Computed values

[r²SCAN on HSE06 geometries] sapphire (Al₂O₃), vanadium dopant on an aluminum site, charge -1, spin 3/2, about C3 symmetry, nucleus: Al with 6 O at 1.88 to 1.96 Å, 2.63 Å from the atom with the most spin: quadrupole coupling eQVzz/h of ²⁷Al = 1.35 MHz, net spin on the atom (in its Voronoi cell) = 0.006 electrons
[scalar-relativistic LDA] isolated neutral Hf–Hg atom pair, lowest-lying state found, measured from the free-atom dissociation limit (remark: not checked against measurements): interaction energy (0.45 Å apart) = 7599.4 eV, interaction energy (0.5 Å apart) = 5338.7 eV, interaction energy (0.6 Å apart) = 2709.7 eV, interaction energy (0.7 Å apart) = 1488.7 eV, interaction energy (0.8 Å apart) = 855.1 eV, interaction energy (0.9 Å apart) = 507.8 eV
[transition-state theory on r²SCAN+rVV10] Br-covered Pd(111) (1.0 Br atoms per nm² on the terrace), etch step *Pd + *Br → PdBr(g) (the Pd is an adatom, and takes Br from the terrace), periodic surface cell, 1.05 nm² in area (remark: not checked against measurements; a higher saddle may lie on the way; r2SCAN+rVV10's magnetism here may be an artefact; the products lie above the transition state): log10 of the rate constant of crossing the barrier in s⁻¹ (25 °C) = 10.1, log10 of the rate constant of crossing the barrier in s⁻¹ (250 °C) = 11.1, log10 of the rate constant of crossing the barrier in s⁻¹ (600 °C) = 11.6
[ωB97M-V/C-PCM//B3LYP-D4 with no outer waters] the aqueous equilibrium [Mo(H2O)6]³⁺ + C6H5O7³⁻ ⇌ [Mo(C6H5O7)(H2O)3] + 3 H2O, ligand, in any protonation state: citrate (remark: the same calculation in ωB97M-V/SMD missed its lab check): log10 of the binding constant at 25 °C = 54.7